Computed values

crystal; symmetry; functional; absorption of a small sphere in water (400 to 700 nm) [μm²/μm³]; absorption of a small sphere in water (700 to 1350 nm) [μm²/μm³]
Ag4 Al1 Ba1 Mg2; R3̄m; r²SCAN; 20; 4.3
Al2 Co1 Mn1; P4/mmm; r²SCAN; 15; 5.8
Cu1 Ga4 Ir1; I4₁/amd; r²SCAN; 20; 2.4
Cr4 Ga1 S8; F4̄3m; r²SCAN; 7.6; 2.3
Ag1 Au2 In1; I4/mmm; r²SCAN; 20; 2.4
Ag1 In1; Pmmn; r²SCAN; 7.3; 2.3
Au1 Hf2 Rh5; Pbam; r²SCAN; 9.1; 5.3
Ca8 In1; I4/mmm; r²SCAN; 56; 5.9
Ag1 Ca1 La1 Si3; Fmmm; r²SCAN; 12; 7.1
Pd3 Pt1 W2; Pmm2; r²SCAN; 8.9; 3.4
Ga3 Ir1 Sr4; Pmm2; r²SCAN; 23; 8.1
V5CoIr4; P4/mmm; r²SCAN; 7.6; 4.0
Am1 La2; R3̄m; r²SCAN; 16; 4.1
Ca1 P2 Rh2; I4/mmm; r²SCAN; 17; 4.9
CaAg2Ga2; P4/nmm; r²SCAN; 32; 3.2
Ba1 Ge2 Mg2; P4/nmm; r²SCAN; 10; 11
O1 Y1; Fddd; r²SCAN; 33; 11
YMg3Rh8; R3m; r²SCAN; 14; 2.7
In2 Ir1 Sm1; Cmcm; r²SCAN; 14; 6.3
Ce1 In2 Pd3; Pnma; r²SCAN; 17; 5.9
Ba1 Bi1 In2; P4/mmm; r2SCAN+rVV10; 18; 3.6
La3 Mg1 Ni8; R3m; r²SCAN; 13; 4.3
Mg4Ir7As6; Im-3m; r²SCAN; 12; 5.5
Al1 Cu1 Gd1; P6̄2m; r²SCAN; 17; 5.0
Ba1 Ge1 Ni1 Sn2; I4mm; r²SCAN; 15; 5.1
Y2Pt4CuSb3; P-4m2; r²SCAN; 17; 7.9
Ge1 Sb4 Te4; P3̄m1; r2SCAN+rVV10; 6.9; 1.6
Ge2 Mo3 V3; R32; r²SCAN; 8.4; 3.0
Li2IrGa; F-43m; r²SCAN; 20; 4.0
Ru6 Sc5 W1; Cmmm; r²SCAN; 11; 6.6
Ba2Zn3In5; P-4m2; r²SCAN; 14; 5.8
Ag2 Al1 Ca6; Fmmm; r²SCAN; 54; 5.4